Calculations on N on O's site in PbZrO3 (Pbam) (on the 4f site with 2 Zr neighbours at a mean 2.05 Å) with DD-RSH-CAM (remark: this charge state isn't settled) yield a nearest-neighbor N-O distance (charge state +5) of 1.24 Å, an off-center displacement of N (charge state +5) of 1.61 Å, a nearest-neighbor N-O distance (charge state +2) of 1.34 Å, an off-center displacement of N (charge state +2) of 0.68 Å, a nearest-neighbor N-Zr distance (charge state -1) of 2.07 Å and an off-center displacement of N (charge state -1) of 0.24 Å.